Calculated properties

When AlGa3S4F4 (P3m1) is calculated with DFT (LDA), the calculated min. direct gap is 3.422 eV.

When Mo2PtRh (P4/mmm) is calculated with PET-MAD-S 1.6 (machine-learned potential), the stiffness matrix element C44 is 167.5 GPa, the νH is 0.272, the polycrystalline longitudinal elastic wave velocity vl is 5.572 km s⁻¹, the shear sound speed (polycrystalline) is 3.117 km s⁻¹ and the Debye temperature from elastic wave velocities is 420.9 K.